PBEsol run on Au in Fm-3m, Pd migration by the vacancy mechanism, path: the lowest for long-range travel, on Au's site, paired with a vacancy of Au (remark: a rival form or path lies close; this method missed its lab check) finished: migration barrier at a hydrostatic volume change of -1.5% = 1.145 eV, migration barrier at a hydrostatic volume change of +1.5% = 1.045 eV, migration barrier at -2% biaxial strain in the (111) plane in the most favourable orientation = 1.121 eV, migration barrier at +2% biaxial strain in the (111) plane in the most favourable orientation = 1.061 eV, migration barrier at -1% strain under uniaxial stress along [100] in the most favourable orientation = 1.070 eV, migration barrier at +1% strain under uniaxial stress along [100] in the most favourable orientation = 1.035 eV
r2SCAN run on zinc-blende SiGe in F-43m, Mg migration by the interstitial mechanism, an ordered alloy, path: the lowest for long-range travel, charge +2 (remark: not checked against measurements) finished: migration barrier at a hydrostatic volume change of -1.5% = 0.978 eV, migration barrier at a hydrostatic volume change of +1.5% = 0.897 eV, migration barrier at -2% biaxial strain in the (001) plane in the most favourable orientation = 1.004 eV, migration barrier at +2% biaxial strain in the (001) plane in the most favourable orientation = 0.865 eV, migration barrier at -1% strain under uniaxial stress along [110] in the most favourable orientation = 0.931 eV, migration barrier at +1% strain under uniaxial stress along [110] in the most favourable orientation = 0.900 eV
RPBE run on hcp cobalt metal, V_Co-mediated Cu_Co diffusion, path: the lowest for long-range travel (remark: a rival form or path lies close; this method missed its lab check) finished: migration barrier at a hydrostatic volume change of -1.5% = 0.894 eV, migration barrier at a hydrostatic volume change of +1.5% = 0.828 eV, migration barrier at -2% biaxial strain in the (001) plane = 0.931 eV, migration barrier at +2% biaxial strain in the (001) plane = 0.723 eV, migration barrier at -1% strain under uniaxial stress along [100] in the most favourable orientation = 0.825 eV, migration barrier at +1% strain under uniaxial stress along [100] in the most favourable orientation = 0.821 eV
r2SCAN run on tetragonal germanium oxide, V_Ge-mediated Si_Ge diffusion, path: the lowest for long-range travel along one line, charge -4 (remark: a rival form or path lies close; not checked against measurements) finished: migration barrier at a hydrostatic volume change of -1.5% = 2.928 eV, migration barrier at a hydrostatic volume change of +1.5% = 2.644 eV, migration barrier at -2% biaxial strain in the (001) plane = 3.119 eV, migration barrier at +2% biaxial strain in the (001) plane = 2.444 eV, migration barrier at -1% strain under uniaxial stress along [100] = 2.808 eV, migration barrier at +1% strain under uniaxial stress along [100] = 2.722 eV